## GdHfTaO6 (Pna21)
HSE results
remark: the magnetic order is undecided
largest local moment: 6.89 Bohr magnetons
magnetisation μ_0M: 0.00 T
magnetic energy difference ΔE = E_other − E_FM (lowest-energy other order): 0.0 meV per magnetic atom

## monoclinic Cu19O10 (P2/m, monoclinic)
r²SCAN+U+rVV10 results
largest local moment: 0.58 Bohr magnetons
magnetisation μ_0M: 0.00 T
magnetic energy difference ΔE = E_other − E_FM (lowest-energy other order): -6.6 meV per magnetic atom